Computed values

formula; space group; case; method; result; experiment
BaScTi2O6; P4/mmm; on the lattice of BaLaTi2O6; DFT-PBEsol; D(E) averaged from about 0.2 eV below to about 0.2 eV above E_F 0.409 states/eV per atom; -
AuPd₄; No. 139; -; DFT-HSE06; D(E) averaged from about 0.2 eV below to about 0.2 eV above E_F 1.069 states/eV per atom; -
PdAg2Sn4; C2/m; -; r²SCAN+rVV10; D(E) averaged from about 0.2 eV below to about 0.2 eV above E_F 0.338 states/eV per atom; -
Al₅NAs₂Sb₂; No. 160; -; DFT-HSE06; D(E) averaged from about 0.2 eV below to about 0.2 eV above E_F 0.066 states/eV per atom; -
LaTiCu₂Ni₂; No. 164; -; OFR2; D(E) averaged from about 0.2 eV below to about 0.2 eV above E_F 0.685 states/eV per atom; -
CrF₃; No. 221; -; DFT-PBEsol; "D(E) averaged from about 0.2 eV below to about 0.2 eV above E_F 0.633 states/eV per atom; average electron speed at the Fermi level 2.253 10⁵ m/s; DOS spin polarization near E_F 99.85 %; maximum local spin moment 2.925 μB"; CrF3 (R-3c): ordered moment = 3 μB (for Cr, 4.2 K)
Y5N; R-3m; -; DFT-HSE06; D(E) averaged from about 0.2 eV below to about 0.2 eV above E_F 0.830 states/eV per atom; -
Mn₂GaAl; No. 123; -; HLE17; "D(E) averaged from about 0.2 eV below to about 0.2 eV above E_F 0.564 states/eV per atom; average electron speed at the Fermi level 4.477 10⁵ m/s; DOS spin polarization near E_F -52.35 %; maximum local spin moment 3.287 μB"; -
Ti₅MoRu₄; No. 123; +1.5% shear strain between [001] and [110]; DFT-PBEsol; "D(E) averaged from about 0.2 eV below to about 0.2 eV above E_F 0.546 states/eV per atom; ΔE vs. the undeformed cell 0.762 meV per atom; shear stress τ 1.171 GPa"; -
BaPtCdGa₂; No. 119; -; DFT-PBEsol; D(E) averaged from about 0.2 eV below to about 0.2 eV above E_F 0.669 states/eV per atom; -
NbNi₂Cu₃Al₂; No. 156; -; DFT-HSE06; D(E) averaged from about 0.2 eV below to about 0.2 eV above E_F 0.355 states/eV per atom; -
InAu2Sb; P4/mmm; -; DFT-r2SCAN; "D(E) averaged from about 0.2 eV below to about 0.2 eV above E_F 0.370 states/eV per atom; average electron speed at the Fermi level 11.15 10⁵ m/s"; -
NbMo4PtAl2; Pm; -; DFT-HSE06; D(E) averaged from about 0.2 eV below to about 0.2 eV above E_F 0.468 states/eV per atom; -
PdIn₂SnO₆; No. 146; -; DFT-r2SCAN; D(E) averaged from about 0.2 eV below to about 0.2 eV above E_F 0.706 states/eV per atom; -
Mg₂Ge₂Se₃Te₃; No. 8; +1% biaxial strain in the (001) plane; r²SCAN+rVV10; "D(E) averaged from about 0.2 eV below to about 0.2 eV above E_F 0.099 states/eV per atom; ΔE vs. the undeformed cell 0.903 meV per atom; mean in-plane stress (negative in compression) 0.543 GPa"; -
IrAl₂; No. 225; +2% uniaxial strain along [111]; DFT-r2SCAN; "D(E) averaged from about 0.2 eV below to about 0.2 eV above E_F 0.399 states/eV per atom; average electron speed at the Fermi level 8.871 10⁵ m/s; ΔE vs. the undeformed cell 2.817 meV per atom; stress along the uniaxial loading direction (positive for tension) 2.759 GPa"; -